First-principles data

formula & symmetry & system & functional & average DOS within approximately ±0.4 eV of the Fermi level [states/eV per atom] \\
\hline
Y2RuNi3P4 & P-4m2 & As substituting for P (site 2 of 3), 1 in 16 & DFT (r2SCAN) & 0.416 \\
La₂Rh₄AlGe₃ & P4̄m2 & neutral Ge vacancy (4-fold site), periodic cell with 30 atoms & DFT (PBEsol) & 0.522 \\
NiB₄ & R3̄m & - & HISS & 0.090 \\
Ag₂AlTeSe₄ & P1 & Si-for-Al substitution, 1/4 substitution & DFT (r2SCAN) & 0.362 \\